First-principles data

We ran r²SCAN+rVV10 on K2CuAuBr6 [P21] and found that its largest local moment is 0.42 μ_B and its magnetic polarization J is 0.00 T. When CsTiCl3 [#194] is calculated with r²SCAN+U+rVV10 (remark: the magnetic order is undecided), the largest local moment is 1.61 μ_B, the magnetic polarization J is 0.00 T and the energetic preference for ferromagnetism over the lowest-lying alternative ordering is 0.0 meV per magnetic atom. When Mn2Co2As2N [#139] is calculated with r2SCAN meta-GGA, the largest local moment is 3.00 μ_B, the magnetic polarization J is 0.00 T, the Fermi-level spin polarization magnitude is 0.0 % and the energetic preference for ferromagnetism over the lowest-lying alternative ordering is -122.1 meV per magnetic atom. We ran r2SCAN meta-GGA on NaAgPO4 [#49] and found that its largest local moment is 0.39 μ_B, its magnetic polarization J is 0.00 T and its energetic preference for ferromagnetism over the lowest-lying alternative ordering is -60.5 meV per magnetic atom. When Fe2O3 [#2] is calculated with r2SCAN meta-GGA, the largest local moment is 3.81 μ_B, the magnetic polarization J is 0.00 T and the energetic preference for ferromagnetism over the lowest-lying alternative ordering is -287 meV per magnetic atom. When Fe2O3 (hematite, R-3c) is measured, the ordered moment is 4.9 μB (for Fe, bulk). When Fe2O3 (γ (maghemite)) is measured, the saturation magnetisation is 0.524 T. When Rb2Co3S4 [#72] is calculated with r2SCAN meta-GGA, the largest local moment is 2.18 μ_B, the magnetic polarization J is 0.00 T and the energetic preference for ferromagnetism over the lowest-lying alternative ordering is -149 meV per magnetic atom. We ran r2SCAN meta-GGA on Na5OsO6 [C2/m] and found that its largest local moment is 0.41 μ_B, its magnetic polarization J is 0.00 T and its energetic preference for ferromagnetism over the lowest-lying alternative ordering is -5 meV per magnetic atom. We ran r²SCAN+U on La3Br7 [Im-3m] and found that its largest local moment is 0.24 μ_B, its magnetic polarization J is 0.00 T, its Fermi-level spin polarization magnitude is 93 % and its energetic preference for ferromagnetism over the lowest-lying alternative ordering is 41.3 meV per magnetic atom.